Crystal & System & Theory & Remark & low-temperature edge of the ALD window for temperatures scanned from 50 to 400 °C [°C] \\
\hline
thermal ALD of Ru on Ru(0001) from Ru(Me-amd)2(CO)2, then O2, then H2 & doses: 10 Pa for 2 s then 100 Pa for 10 s then 100 Pa for 10 s, with 5 s purges, Me-amd: N,N'-dimethylacetamidinate & a mean-field microkinetic model on optB88-vdW//rev-vdW-DF2 (worse than guessing on published processes) & this model missed its lab check; the model has no sink for the precursor's carbon, so any that stays limits growth & 175 \\
Rh thermal ALD on Rh(111) (precursor: Rh(C5H4Et)(CO)2, reactant: H$_{2}$) & doses: 10 Pa for 2 s then 100 Pa for 10 s, with 5 s purges & a mean-field microkinetic model on RPBE//rev-vdW-DF2 (worse than guessing on published processes) & this model missed its lab check; the model has no sink for the precursor's carbon, so any that stays limits growth; near this end, may be a numerical spike; near this end, growth that counts as self-limited may still rise with the dose & 125 \\